Within PET-OMat-S (machine-learned potential), BaGa2As2(010) (P21/c) (20.2 Å slab) is found to have a surface energy σ of 0.7 J m-2.